amorphous In-Zn-O with In:Zn = 1:2, Zn atom (bonded to 3 O and 1 H; to 4 O without the defect; 1.69 Å from the defect) at an O vacancy holding one H (charge -1; as H on metal; the missing O was bonded to 4 Zn; nearest metals Zn at 1.8 Å, Zn at 1.8 Å, Zn at 2.0 Å, Zn at 2.1 Å and Zn at 2.9 Å) | r²SCAN (remark: such values missed their lab check; a learned potential made the glass; it may ionize in a larger cell; metals trap two of the electrons, and in HSE06 such forms are almost never as stable as charge +1) | ⁶⁷Zn quadrupole coupling C_Q (eQV_zz/h): -15.6 MHz | EFG asymmetry parameter η: 0.72
amorphous Ga-Zn-O with Ga:Zn = 1:1, Zn atom (neighbours O at 1.96, 2.01, 2.02 and 2.03 Å; nearest metal Zn at 2.80 Å; 1.61 Å from the defect) at an O vacancy (charge +2; the missing O was bonded to 2 Ga and 1 Zn; nearest metals Zn at 1.6 Å, Ga at 2.2 Å, Ga at 2.6 Å, Zn at 3.2 Å and Ga at 3.3 Å) | LAK on r2SCAN geometries (remark: such values missed their lab check; a learned potential made the glass; includes a lasting rearrangement of the glass) | ⁶⁷Zn quadrupole coupling C_Q (eQV_zz/h): -16.6 MHz | EFG asymmetry parameter η: 0.56
amorphous Ga-Zn oxide (Ga:Zn = 1:5), Zn atom (bonded to 4 O; 3.61 Å from the defect) at an O vacancy (charge +2; the missing O was bonded to 1 Ga and 2 Zn; nearest metals Zn at 2.2 Å, Zn at 2.3 Å, Ga at 2.7 Å, Ga at 3.1 Å and Zn at 3.3 Å) | LAK on r2SCAN geometries (remark: such values missed their lab check; a learned potential made the glass; includes a lasting rearrangement of the glass) | ⁶⁷Zn quadrupole coupling C_Q (eQV_zz/h): 26.8 MHz
amorphous In-Zn-O with In:Zn = 1:5, Zn atom (bonded to 4 O; to 3 O without the defect; 3.94 Å from the defect) at two interstitial H from a split H2 (charge 0; as one H on metal and a hydroxyl; the metals nearest to either H are Zn at 1.7 Å, Zn at 1.7 Å, Zn at 2.3 Å, Zn at 2.4 Å and Zn at 2.6 Å) | r²SCAN (remark: such values missed their lab check; a learned potential made the glass) | ⁶⁷Zn quadrupole coupling C_Q (eQV_zz/h): 31.8 MHz | EFG asymmetry parameter η: 0.45